Calculated properties

* full-Heusler SnCo2Mn, ε_biax = +0.5% in the (111) plane: PBEsol+DMFT largest long-lived d-shell local moment in the paramagnetic state 3.527 Bohr magnetons, largest equal-time local magnetic moment of any d shell 3.681 Bohr magnetons
* tetragonal AlFeGe in I4mm: PBEsol+DMFT largest long-lived d-shell local moment in the paramagnetic state 0.720 Bohr magnetons, largest equal-time local magnetic moment of any d shell 1.762 Bohr magnetons, quasiparticle mass renormalisation 2.457
* 3R-AlCuO2, [1-100] axis strained uniaxially by +1%: PBEsol+DMFT largest long-lived d-shell local moment in the paramagnetic state 0.007 Bohr magnetons, largest equal-time local magnetic moment of any d shell 0.364 Bohr magnetons
* TaNb2MoCo8 in P3m1, at 5 GPa: PBEsol+DMFT largest long-lived d-shell local moment in the paramagnetic state 0.327 Bohr magnetons, largest equal-time local magnetic moment of any d shell 1.790 Bohr magnetons, quasiparticle mass renormalisation 1.391
* orthorhombic AlRu2Nd2 in Immm, under 5 GPa: PBEsol+DMFT largest long-lived d-shell local moment in the paramagnetic state 0.047 Bohr magnetons, largest equal-time local magnetic moment of any d shell 1.460 Bohr magnetons, quasiparticle mass renormalisation 1.087
* cubic FeRuZrGe in F-43m: PBEsol+DMFT largest long-lived d-shell local moment in the paramagnetic state 0.097 Bohr magnetons, largest equal-time local magnetic moment of any d shell 1.678 Bohr magnetons
* monoclinic V3CuO8 in C2/m, ε_biax = +0.5% in the (010) plane: PBEsol+DMFT largest long-lived d-shell local moment in the paramagnetic state 0.953 Bohr magnetons, largest equal-time local magnetic moment of any d shell 1.568 Bohr magnetons
* Co2N in P-31m: PBEsol+DMFT largest long-lived d-shell local moment in the paramagnetic state 0.326 Bohr magnetons, largest equal-time local magnetic moment of any d shell 1.551 Bohr magnetons, quasiparticle mass renormalisation 1.698